Simulation summary

We ran r2SCAN+rVV10 on the Ir2TlP2(0 0 1) surface in I4/mmm and found that its specific surface energy is 0.39 J/m^2.
When the K7LiSc8Cl16F16(1 0 0) surface in Fmm2 is calculated with DFT-r2SCAN (remark: perhaps lowered by a distortion), the specific surface energy is 0.40 J/m^2.
We ran r2SCAN+rVV10 on the LaIn2(0 0 1) surface in Imma and found that its specific surface energy is 1.00 J/m^2.
We ran DFT-r2SCAN on the (101) surface of IrPtGe in Pnma and found that its specific surface energy is 1.82 J/m^2.
When the (20-21) surface of AcIr3B2 in P6/mmm is calculated with DFT-r2SCAN, the specific surface energy is 1.44 J/m^2.
We ran r2SCAN+rVV10 on the layered LiRhO2(0001) surface in R-3m and found that its specific surface energy is 1.12 J/m^2.
When the Li2CuSn(3 3 1) surface in F-43m is calculated with DFT-r2SCAN, the specific surface energy is 0.82 J/m^2.
We ran r2SCAN+rVV10 on the ThPt3Hg(0 0 1) surface in I4/mmm and found that its specific surface energy is 1.37 J/m^2.
We ran r2SCAN+rVV10 on the (001) surface of Na2TaIrSb2 in P-4m2 and found that its specific surface energy is 0.33 J/m^2.
We ran DFT-PBE on the ThAuSi(10-12) surface in P-6m2 and found that its specific surface energy is 1.45 J/m^2.
When the (11-1) surface of CdI in C2/m is calculated with r2SCAN+D4, the specific surface energy is 0.15 J/m^2.
When the scandium phosphate(1 1 0) surface in Cmcm (differently terminated) is calculated with DFT-r2SCAN, the specific surface energy is 1.73 J/m^2.